compound & symmetry & functional & volume [Å³/atom] \\
\hline
ZnCuMn & I4mm & GGA-PBE & 13.2 \\
AgHg4O4F & C2/c & r2SCAN+rVV10 & 15.7 \\